Computed values

HSE12 run on CrCoP in Pnma finished: magnetization M = 1.3 μ_B/atom
PBEsol+DMFT run on CrFe5Ni6 in C2/m finished: highest long-lived on-site d-electron moment in the paramagnetic (PM) phase = 2.019 μ_B, largest instantaneous d-shell moment m_inst = 2.467 μ_B